Crystal, Symmetry, System, Theory, Result, measured
ZrCo2, #227, -, LDA, unit-cell edge length a 6.741 Å; volumetric mass density 9.069 g/cm³; mean distance to the closest neighbouring atom 2.520 Å, "a = 6.9 Å (C15), density 8.46 g/cm³"
CdMn2Te3, #156, [0001] axis strained uniaxially by -1%, PBE, unit-cell edge length a 4.203 Å; unit-cell parameter c 19.95 Å; volumetric mass density 6.583 g/cm³; mean distance to the closest neighbouring atom 2.923 Å; shortest Cd–neighbor distance in the first coordination shell 3.027 Å; maximum distance from Cd to its first-shell neighbors 3.076 Å, -
CoNiSi2, #31, under biaxial strain of -1.5% in the (100) plane, PBE, unit-cell edge length a 3.245 Å; b 5.143 Å; unit-cell parameter c 5.713 Å; volumetric mass density 6.054 g/cm³; mean distance to the closest neighbouring atom 2.273 Å; shortest Co–neighbor distance in the first coordination shell 2.287 Å, -
2H-gallium antimonide, -, under 2 GPa, r2SCAN, unit-cell edge length a 4.270 Å; unit-cell parameter c 7.050 Å; volumetric mass density 5.712 g/cm³; mean distance to the closest neighbouring atom 2.622 Å, "GaSb (sphalerite, F-43m) at ambient pressure: density 5.619 g/cm³"
InAlSe2Te, #8, [100] axis strained uniaxially by -0.75%, PBE+D3(BJ), unit-cell edge length a 6.776 Å; b 3.882 Å; unit-cell parameter c 9.642 Å; volumetric mass density 5.596 g/cm³; mean distance to the closest neighbouring atom 2.618 Å; shortest Te–neighbor distance in the first coordination shell 2.830 Å, -
HfZrNb2O8, #10, [001] axis strained uniaxially by +1.6%, PBE, unit-cell edge length a 6.136 Å; b 3.549 Å; unit-cell parameter c 6.293 Å; volumetric mass density 7.495 g/cm³; mean distance to the closest neighbouring atom 2.173 Å; shortest Nb–neighbor distance in the first coordination shell 2.161 Å, -
LaNdO3, #156, under biaxial strain of -0.5% in the (0001) plane, PBE, unit-cell edge length a 3.853 Å; unit-cell parameter c 6.190 Å; volumetric mass density 6.909 g/cm³; mean distance to the closest neighbouring atom 2.392 Å; shortest O–neighbor distance in the first coordination shell 2.298 Å; maximum distance from O to its first-shell neighbors 2.745 Å, -
In8P7As, Fmm2, -, PBEsol, unit-cell edge length a 8.354 Å; b 16.70 Å; unit-cell parameter c 11.81 Å; volumetric mass density 4.877 g/cm³; mean distance to the closest neighbouring atom 2.550 Å; shortest In–neighbor distance in the first coordination shell 2.544 Å, -
PtSTe, Cm, +3% uniaxial strain along [010], PBEsol, unit-cell edge length a 10.22 Å; b 7.809 Å; unit-cell parameter c 8.146 Å; volumetric mass density 9.078 g/cm³; mean distance to the closest neighbouring atom 2.498 Å; shortest Te–neighbor distance in the first coordination shell 2.638 Å, -
T-La2CuO4, I4/mmm, -, r2SCAN, unit-cell edge length a 3.783 Å; unit-cell parameter c 13.17 Å; volumetric mass density 7.146 g/cm³; mean distance to the closest neighbouring atom 2.138 Å; shortest La–neighbor distance in the first coordination shell 2.322 Å; maximum distance from La to its first-shell neighbors 2.322 Å, "a = 3.81, c = 13.18 Å (tetragonal); La2CuO4 (Cmce): density 7.03 g/cm³ (single crystal, annealed in N2)"
ZnGeN2, R-3m, +0.5% biaxial strain in the (10-10) plane, PBEsol, unit-cell edge length a 2.954 Å; unit-cell parameter c 15.15 Å; volumetric mass density 7.197 g/cm³; mean distance to the closest neighbouring atom 2.074 Å; shortest N–neighbor distance in the first coordination shell 2.029 Å; maximum distance from N to its first-shell neighbors 2.227 Å, -
WMo3S8, Imm2, -1.5% biaxial strain in the (010) plane, PBE+D3(BJ), unit-cell edge length a 3.103 Å; b 24.29 Å; unit-cell parameter c 5.374 Å; volumetric mass density 5.971 g/cm³; mean distance to the closest neighbouring atom 2.391 Å; shortest W–neighbor distance in the first coordination shell 2.391 Å, -